When CoS (F-43m, No. 216) (temperature: 300) is calculated with hybrid DFT (HSE06), the Γ_4ph/Γ_total of heat-carrying modes (300 K, BTE, HSE06) is 24.0 % and the phonon mean-free-path at a normalised accumulated thermal conductivity of 0.5 at 300 K (Peierls–Boltzmann equation, HSE06) is 625.7 nm.
We ran hybrid DFT (HSE06) on VLa3O6 (Cmc2_1, No. 36) (temperature: 300) and found that its Γ_4ph/Γ_total of heat-carrying modes (300 K, BTE, HSE06) is 9.5 % and its phonon mean-free-path at a normalised accumulated thermal conductivity of 0.5 at 300 K (Peierls–Boltzmann equation, HSE06) is 25.8 nm.
When Al2GaFeMg2O8 (Imm2, No. 44) (temperature: 300) is calculated with hybrid DFT (HSE06), the Γ_4ph/Γ_total of heat-carrying modes (300 K, BTE, HSE06) is 2.3 % and the phonon mean-free-path at a normalised accumulated thermal conductivity of 0.5 at 300 K (Peierls–Boltzmann equation, HSE06) is 107.1 nm.
We ran HSE06+D3 on CoSr2O2I2 (I4/mmm, No. 139) (temperature: 300) and found that its Γ_4ph/Γ_total of heat-carrying modes (300 K, BTE, HSE06) is 12.8 % and its phonon mean-free-path at a normalised accumulated thermal conductivity of 0.5 at 300 K (Peierls–Boltzmann equation, HSE06) is 13.4 nm.
We ran hybrid DFT (HSE06) on Pt3MnO6 (Cmmm, No. 65) (temperature: 300) and found that its Γ_4ph/Γ_total of heat-carrying modes (300 K, BTE, HSE06) is 7.8 % and its phonon mean-free-path at a normalised accumulated thermal conductivity of 0.5 at 300 K (Peierls–Boltzmann equation, HSE06) is 188.9 nm.
When Ni2O3 (C2/m, No. 12) (temperature: 300) is calculated with hybrid DFT (HSE06), the Γ_4ph/Γ_total of heat-carrying modes (300 K, BTE, HSE06) is 3.3 % and the phonon mean-free-path at a normalised accumulated thermal conductivity of 0.5 at 300 K (Peierls–Boltzmann equation, HSE06) is 50.2 nm.
When CoCrB2O6 (R-3, No. 148) (temperature: 300) is calculated with hybrid DFT (HSE06), the Γ_4ph/Γ_total of heat-carrying modes (300 K, BTE, HSE06) is 2.0 % and the phonon mean-free-path at a normalised accumulated thermal conductivity of 0.5 at 300 K (Peierls–Boltzmann equation, HSE06) is 89.1 nm.
When CuO (Pbam, No. 55) (temperature: 300) is calculated with hybrid DFT (HSE06), the Γ_4ph/Γ_total of heat-carrying modes (300 K, BTE, HSE06) is 4.2 % and the phonon mean-free-path at a normalised accumulated thermal conductivity of 0.5 at 300 K (Peierls–Boltzmann equation, HSE06) is 77.5 nm.